Task: estimate the HSE result for Ga5AlN2As4 (space group Cm).
Answer: density of electronic states g(E) within roughly 0.4 eV on either side of the Fermi level 0.014 states/eV per atom

Q: What does HSE give for substitutional Ga on the Zn site (Ga(Zn)) in cubic Au1 In1 Sc1 Zn1 (space group F-43m, No. 216) (1-in-8 replacement)?
A: The density of electronic states g(E) within roughly 0.4 eV on either side of the Fermi level is 0.297 states/eV per atom.

Task: estimate the r²SCAN result for substitutional Si on the Ga site (Si(Ga)) (9-fold site) in hexagonal Ga4 Nb5 (space group P63/mcm, No. 193) (1-in-16 replacement).
Answer: density of electronic states g(E) within roughly 0.4 eV on either side of the Fermi level 0.437 states/eV per atom

Q: What does r2SCAN+rVV10 give for hexagonal Ge1 Si1 Sn2 (space group P-6m2, No. 187)?
A: The density of electronic states g(E) within roughly 0.4 eV on either side of the Fermi level is 0.047 states/eV per atom.

Q: What does GGA-PBEsol give for Li substituting for Pd (4-fold site) in Ba2YPd3Sb4 (space group C222) (1 in 9)?
A: The density of electronic states g(E) within roughly 0.4 eV on either side of the Fermi level is 0.322 states/eV per atom.

Q: What does AM05 give for trigonal Rh1 Ru1 (space group P-3m1, No. 164)?
A: The density of electronic states g(E) within roughly 0.4 eV on either side of the Fermi level is 1.149 states/eV per atom.

Task: estimate the N12 result for φ-Mn3Al10.
Answer: density of electronic states g(E) within roughly 0.4 eV on either side of the Fermi level 0.545 states/eV per atom, spin polarisation of the electronic states near the Fermi level 7.42 % and maximum site-projected spin moment 1.017 Bohr magnetons

Q: What does r2SCAN+rVV10 give for orthorhombic Al1 Ni1 Sc2 (space group Pmm2, No. 25)?
A: The density of electronic states g(E) within roughly 0.4 eV on either side of the Fermi level is 0.558 states/eV per atom.

Q: What does r²SCAN give for substitutional Al on the Ga site (Al(Ga)) in triclinic Ca2 Ga1 Pt2 (space group P-1, No. 2) (1-in-6 replacement)?
A: The density of electronic states g(E) within roughly 0.4 eV on either side of the Fermi level is 0.330 states/eV per atom.

Q: What does r2SCAN+SOC give for substitutional Ta on the Hf site (Ta(Hf)) in cubic C4 Hf3 V1 (space group Pm-3m, No. 221) (1-in-12 replacement)?
A: The density of electronic states g(E) within roughly 0.4 eV on either side of the Fermi level is 0.313 states/eV per atom.

Q: What does HISS give for substitutional Co on the Fe site (Co(Fe)) (next to 6 Fe, 4 Ti and 4 Zr) in tetragonal Fe3 Ti2 Zr1 (space group P4/mmm, No. 123) (1-in-12 replacement) (remark: doubtful: the cell isn't fully relaxed)?
A: The density of electronic states g(E) within roughly 0.4 eV on either side of the Fermi level is 0.495 states/eV per atom, the spin polarisation of the electronic states near the Fermi level is -5.36 %, the total spin magnetic moment of the cell is 12.72 Bohr magnetons and the maximum site-projected spin moment is 3.123 Bohr magnetons.

Q: What does HSE give for substitutional Au on the Ni site (Au(Ni)) (3-fold site) in rhombohedral B6 Ni12 Sr1 (space group R-3m, No. 166) (Au doping level: 8.33%)?
A: The density of electronic states g(E) within roughly 0.4 eV on either side of the Fermi level is 0.318 states/eV per atom.

Q: What does optPBE-vdW give for orthorhombic S2 Sn1 Te2 Ti1 (space group Imm2, No. 44)?
A: The density of electronic states g(E) within roughly 0.4 eV on either side of the Fermi level is 0.371 states/eV per atom.

Q: What does r²SCAN give for a neutral Zn-on-Bi antisite (Zn(Bi)) in cubic Bi1 Ti6 Zn1 (space group Pm-3, No. 200) (32-atom supercell)?
A: The density of electronic states g(E) within roughly 0.4 eV on either side of the Fermi level is 1.297 states/eV per atom.

Task: estimate the r2SCAN-L result for a neutral Pd-on-Au antisite (Pd(Au)) in orthorhombic Ag5 Au2 Pd1 (space group Pbam, No. 55) (32-atom supercell).
Answer: density of electronic states g(E) within roughly 0.4 eV on either side of the Fermi level 0.282 states/eV per atom

Task: estimate the LDA result for a neutral Ta-on-Ir antisite (Ta(Ir)) in tetragonal Ir2 Mg1 Ta1 (space group P4/mmm, No. 123) (32-atom supercell).
Answer: density of electronic states g(E) within roughly 0.4 eV on either side of the Fermi level 0.606 states/eV per atom